Computed values

Within PBEsol, GaInZn3O6 (space group R3m, no. 160) (at 12 GPa) is found to have a volume change of -6.286 %.